First-principles data

When Ni$_{3}$PdGe$_{4}$ (Pm, monoclinic) is calculated with r2SCAN meta-GGA, the nearest-neighbour Ni–Ge distance is 2.30 angstrom and the nearest-neighbour Pd–Ge distance is 2.42 angstrom.
We ran r2SCAN meta-GGA on Na3CuO3 (P42/mnm) and found that its nearest-neighbour Cu–O distance is 1.82 angstrom and its nearest-neighbour Na–O distance is 2.22 angstrom.
We ran r2SCAN meta-GGA on Ba$_{4}$Pd$_{4}$Ga (P4$_{2}$/n, tetragonal) and found that its nearest-neighbour Pd–Ga distance is 2.51 angstrom and its nearest-neighbour Ba–Pd distance is 3.17 angstrom.
We ran r2SCAN meta-GGA on In$_{7}$Ga$_{2}$Bi$_{2}$ (C2/m, monoclinic) and found that its nearest-neighbour In–Ga distance is 2.98 angstrom, its nearest-neighbour Ga–Bi distance is 3.12 angstrom and its shortest In–In bond length is 3.17 angstrom.
When ZnNiVO(PO4)2 (Pnma) is calculated with r²SCAN+U, the nearest-neighbour P–O distance is 1.51 angstrom, the nearest-neighbour V–O distance is 1.70 angstrom, the nearest-neighbour Ni–O distance is 1.99 angstrom and the nearest-neighbour Zn–O distance is 2.00 angstrom.
We ran r2SCAN meta-GGA on NaGaPH (P3m1) and found that its nearest-neighbour Ga–H distance is 1.64 angstrom, its nearest-neighbour Ga–P distance is 2.35 angstrom and its nearest-neighbour Na–H distance is 2.41 angstrom.
We ran r2SCAN meta-GGA on Ni$_{3}$Ir (Pm-3m, cubic) and found that its nearest-neighbour Ni–Ir distance is 2.54 angstrom and its shortest Ni–Ni bond length is 2.54 angstrom.
We ran r2SCAN meta-GGA on NbGaSi (Cmcm, orthorhombic) and found that its shortest Si–Si bond length is 2.44 angstrom, its shortest Ga–Ga bond length is 2.56 angstrom and its nearest-neighbour Nb–Si distance is 2.62 angstrom.